Computed values

binary-encounter-Bethe (BEB) theory on Hartree-Fock orbitals with an ωB97M-V threshold gives gaseous NbF4(NHMe) (name: tetrafluoro(methylamido)niobium) (remark: not checked against measurements; Hartree-Fock's electronic state may differ from DFT's) a total electron-impact ionization cross section at the peak of 11.4 Å² and an energy of the electron-impact ionisation cross-section maximum of 106 eV. binary-encounter-Bethe (BEB) theory on Hartree-Fock orbitals with an ωB97M-V threshold gives gaseous SrI2 (name: strontium diiodide) (remark: not checked against measurements) a total electron-impact ionization cross section at the peak of 15.8 Å² and an energy of the electron-impact ionisation cross-section maximum of 46 eV.